First-principles data

Within r²SCAN, the (001) surface of Hf3SiO8 (I-42m) is found to have a γ_surf of 1.4 J/m^2.
The (103) surface of Na3Ca2BiO6 (Fddd) was studied in r²SCAN, where its γ_surf equals 0.8 J/m^2.
Within r²SCAN, La23AgAl72 (P-6m2) is found to have a total magnetic moment per atom of 0.0 Bohr magnetons per atom.
Within RPA, on RPBE's structures, the (0001) LaAg2Al3 surface (No. 191) (sites: 1) is found to have a RPA adsorption energy of H of -0.26 eV.
Within the study of doping limits (r²SCAN, against HSE06's band edges), Li4Sc2O5 (No. 160) is found to have a p-type Fermi-level pinning energy above the valence-band maximum of 1.53 eV, an n-type doping limit below the CBM of 1.20 eV and a lower of the n-type and p-type doping limits of 1.20 eV.
Ge2Te3 (P-31m) was studied in r²SCAN+D4, where its bulk elastic modulus equals 29 GPa.
Within r²SCAN+rVV10, ScHf2Sb (No. 63) is found to have a bulk elastic modulus of 96 GPa.
Ag8Cu8Zn8Sn7IrSe32 (No. 5) was studied in r²SCAN+rVV10, where its max. atomic moment equals 0.29 μ_B, its magnetisation μ0M equals 0.00 T, its modulus of the electron spin polarization P(EF) equals 0.00 % and its energy gain of the FM state over the most stable alternative spin configuration equals -13 meV per magnetic atom.